First-principles data

According to ωB97M-V/SMD//B3LYP-D4, aq. HO2⁻ oxidation of GeHF2-SiH3 (Ge-Si bond, cluster model for SiGe) (3 further explicit waters, etchant at 1 mol/L, multistep oxidation) (remark: this method missed its lab check; no saddle was found, so a constrained structure stands in for it) has a ΔE‡_el (separated reactants → TS1, Ge-O bond formation) of -28.4 kJ mol⁻¹.

At the ωB97M-V/SMD//B3LYP-D4 level, the aqueous cleavage of the Si-O bond of SiF3-OSO2OH (a cluster model of SiO2 in sulfuric acid) by HF2⁻ (3 further explicit waters, etchant at 1 mol/L, associative path) (remark: this method missed its lab check; no saddle was found, so a constrained structure stands in for it) shows a ΔE‡_el (separated reactants → TS1, Si-F bond formation) of -124.3 kJ mol⁻¹.

At the ωB97M-V/SMD//B3LYP-D4 level, Ge cluster model Ge(GeH3)F2-GeH3 undergoing Ge-Ge oxidation by HO2⁻ in water (3 further explicit waters, etchant at 1 mol/L, multistep oxidation) (remark: this method missed its lab check; no saddle was found, so a constrained structure stands in for it) shows a ΔE‡_el (separated reactants → TS1, Ge-O bond formation) of -35.7 kJ mol⁻¹.

According to ωB97M-V/SMD//B3LYP-D4, the aqueous cleavage of the Ge-O bond of GeH(GeH3)2-OH (a cluster model of germanium) by F⁻ (3 further explicit waters, etchant at 1 mol/L, associative path) (remark: this method missed its lab check; no saddle was found, so a constrained structure stands in for it) has a ΔE‡_el (separated reactants → TS1, Ge-F bond formation) of -2.6 kJ mol⁻¹ and a ΔEel of the Ge–O bond-breaking transition state TS3 vs. separated reactants of 27.1 kJ mol⁻¹.

At the ωB97M-V/SMD//B3LYP-D4 level, water-induced Ge–H bond rupture in GeH(SiH3)F–H, a cluster model for SiGe, in aqueous solution (3 further explicit waters, in pure water, associative path) (remark: this method missed its lab check; no saddle was found, so a constrained structure stands in for it) shows a ΔE‡_el (separated reactants → TS1, Ge-O bond formation) of -16.4 kJ mol⁻¹.

According to ωB97M-V/SMD//B3LYP-D4, the aqueous oxidation of the Si-H bond of Si(SiH3)(CH3)(OH)-H (a cluster model of silicon with carbon) by HO2⁻ (3 further explicit waters, etchant at 1 mol/L, multistep oxidation) (remark: this method missed its lab check; no saddle was found, so a constrained structure stands in for it) has a ΔE‡_el (separated reactants → TS1, Si-O bond formation) of -20.6 kJ mol⁻¹.

According to ωB97M-V/SMD//B3LYP-D4, the aqueous cleavage of the Ge-Si bond of GeH2(SiH3)-SiH3 (a cluster model of SiGe) by water (helped by F⁻) (3 further explicit waters, etchant at 1 mol/L, direct path with no adduct) (remark: this method missed its lab check; no saddle was found, so a constrained structure stands in for it) has an electronic energy of the first transition state relative to the separated reactants (Ge-O forms, Ge-Si breaks and H transfer) of 127.1 kJ/mol.

According to ωB97M-V/SMD//B3LYP-D4, the aqueous-phase reaction of HF2⁻ with GeH2F-GeH3 (Ge cluster model) that breaks the Ge-Ge bond (3 further explicit waters, etchant at 1 mol/L, associative path) (remark: this method missed its lab check; no saddle was found, so a constrained structure stands in for it) has a ΔE‡_el (separated reactants → TS1, Ge-F bond formation) of -17.0 kJ mol⁻¹.

At the ωB97M-V/SMD//B3LYP-D4 level, aq. HO2⁻ oxidation of Ge(SiH3)F2-SiH3 (Ge-Si bond, cluster model for SiGe) (3 further explicit waters, etchant at 1 mol/L, multistep oxidation) (remark: this method missed its lab check; no saddle was found, so a constrained structure stands in for it) shows a ΔE‡_el (separated reactants → TS1, Ge-O bond formation) of -43.2 kJ mol⁻¹.

According to ωB97M-V/SMD//B3LYP-D4, the aqueous cleavage of the Ge-O bond of GeH2(GeH3)-OH (a cluster model of germanium) by F⁻ (3 further explicit waters, etchant at 1 mol/L, associative path) (remark: this method missed its lab check; no saddle was found, so a constrained structure stands in for it) has a ΔE‡_el (separated reactants → TS1, Ge-F bond formation) of 2.1 kJ mol⁻¹ and a ΔE(TS2, Ge–O cleavage) relative to separated reactants of 30.6 kJ mol⁻¹.

According to ωB97M-V/SMD//B3LYP-D4, the aqueous cleavage of the Ge-O bond of GeF3-OGe(OH)3 (a cluster model of GeO2) by HCl (3 further explicit waters, etchant at 1 mol/L, its parts already together, associative path) (remark: this method missed its lab check; no saddle was found, so a constrained structure stands in for it) has a ΔE‡_el (separated reactants → TS1, Ge-O bond formation) of -46.4 kJ mol⁻¹.

According to ωB97M-V/SMD//B3LYP-D4, aqueous-phase scission of the germanium–tin bond in GeH2(OH)-SnH3 (a molecular model for GeSn) by the HF2⁻ ion (3 further explicit waters, etchant at 1 mol/L, direct path with no adduct) (remark: this method missed its lab check; no saddle was found, so a constrained structure stands in for it) has an electronic energy of the first transition state relative to the separated reactants (Ge-F forms and Ge-Sn breaks) of 50.3 kJ/mol.

At the ωB97M-V/SMD//B3LYP-D4 level, the cleavage of the Si–N bond in the silicon nitride model cluster SiF3-N(SiH3)2 by aqueous OH⁻ in the presence of N(CH3)4⁺ (3 further explicit waters, etchant at 1 mol/L, its parts already together, associative path) (remark: this method missed its lab check; no saddle was found, so a constrained structure stands in for it) shows an electronic energy of TS1 (Si–O bond formation and H transfer) relative to the separated reactants of -27.5 kJ mol⁻¹.

According to ωB97M-V/SMD//B3LYP-D4, Ga–Sb bond oxidation in GaCl2(H2O)-SbH2 (GaSb cluster model) by aqueous H2O2 (3 further explicit waters, etchant at 1 mol/L, multistep oxidation) (remark: this method missed its lab check; probably too high, as this functional overestimates saddles with a long O-O bond; includes the metal's uptake of water; the metal may hold too few waters) has an electronic energy of the first transition state relative to the separated reactants (Sb-O forms, O-O breaks and 4 H transfers) of 61.2 kJ/mol.

According to ωB97M-V/SMD//B3LYP-D4, the silicon-germanium bond oxidation reaction between HO2⁻(aq) and Si(OSiH3)(GeH3)2-GeH3 (cluster representation of SiGe with its native oxide on top) (3 further explicit waters, etchant at 1 mol/L, multistep oxidation) (remark: this method missed its lab check; no saddle was found, so a constrained structure stands in for it) has a ΔE‡_el (separated reactants → TS1, Si-O bond formation) of -39.7 kJ mol⁻¹.

At the ωB97M-V/SMD//B3LYP-D4 level, SiF3–CH3 + HF2⁻(aq) (Si–C cleavage, low-k SiCOH cluster model) (no further explicit waters, etchant at 1 mol/L, associative path) (remark: this method missed its lab check; no saddle was found, so a constrained structure stands in for it; with so few waters the separated reactants lie too high, so the etchant seems too reactive) shows a ΔE‡_el (separated reactants → TS1, Si-F bond formation) of -10.0 kJ mol⁻¹.

At the ωB97M-V/SMD//B3LYP-D4 level, the aqueous cleavage of the B-O bond of [B(OH)F2-OSiH3]⁻ (a cluster model of borosilicate glass) by F⁻ (3 further explicit waters, etchant at 1 mol/L, dissociative path) (remark: this method missed its lab check; no saddle was found, so a constrained structure stands in for it; continuum solvation is poor at so high a charge) shows an electronic energy of the first transition state relative to the separated reactants (B-O breaks) of 61.7 kJ/mol and a second-transition-state electronic energy ΔE measured from the isolated reactants (B–F bond making) of 64.4 kJ mol⁻¹.

According to ωB97M-V/SMD//B3LYP-D4, Ge cluster model Ge(GeH3)3-GeH3 undergoing Ge-Ge oxidation by HO2⁻ in water (3 further explicit waters, etchant at 1 mol/L, multistep oxidation) (remark: this method missed its lab check; no saddle was found, so a constrained structure stands in for it) has an electronic energy of the first transition state relative to the separated reactants (Ge-O forms and Ge-Ge breaks) of 14.0 kJ/mol.

At the ωB97M-V/SMD//B3LYP-D4 level, the aqueous cleavage of the Si-Br bond of Si(SiH3)3-Br (a cluster model of silicon after a halogen's etch) by HO2⁻ (keeping its O-O bond) (3 further explicit waters, etchant at 1 mol/L, associative path) (remark: this method missed its lab check; no saddle was found, so a constrained structure stands in for it) shows a ΔE‡_el (separated reactants → TS1, Si-O bond formation) of -27.6 kJ mol⁻¹.

At the ωB97M-V/SMD//B3LYP-D4 level, H3PO4-assisted water attack on Si(SiH3)3–Br (molecular model of halogen-etched silicon) with Si–Br bond rupture in aqueous solution (3 further explicit waters, etchant at 1 mol/L, associative path) (remark: this method missed its lab check; no saddle was found, so a constrained structure stands in for it) shows a ΔE‡_el (separated reactants → TS1, Si-O bond formation) of -21.2 kJ mol⁻¹.

According to ωB97M-V/SMD//B3LYP-D4, the hydrolysis of the Si–H bond of SiH2F-H in water (3 further explicit waters, in pure water, associative path) (remark: this method missed its lab check; no saddle was found, so a constrained structure stands in for it) has a ΔE‡_el (separated reactants → TS1, Si-O bond formation) of -12.2 kJ mol⁻¹.

At the ωB97M-V/SMD//B3LYP-D4 level, the SiF2-Si + F⁻ reaction in water (Si–Si cleavage, (100)-like edge of the H-capped Si10 cage) (3 further explicit waters, etchant at 1 mol/L, associative path) (remark: this method missed its lab check; no saddle was found, so a constrained structure stands in for it) shows a ΔE‡_el (separated reactants → TS1, Si-F bond formation) of -40.2 kJ mol⁻¹.

According to ωB97M-V/SMD//B3LYP-D4, Si–H bond oxidation in Si(OH)F2-H by aqueous HO2⁻ (3 further explicit waters, etchant at 1 mol/L, multistep oxidation) (remark: this method missed its lab check; the vibrations don't confirm a saddle) has a ΔE‡_el (separated reactants → TS1, Si-O bond formation) of -30.9 kJ mol⁻¹.

At the ωB97M-V/SMD//B3LYP-D4 level, the aqueous cleavage of the Si-Si bond of SiH3-SiH3 (a cluster model of silicon) by water (helped by F⁻) (3 further explicit waters, etchant at 1 mol/L, direct path with no adduct) (remark: this method missed its lab check; no saddle was found, so a constrained structure stands in for it) shows an electronic energy of the first transition state relative to the separated reactants (Si-O forms, Si-Si breaks and H transfer) of 68.3 kJ/mol.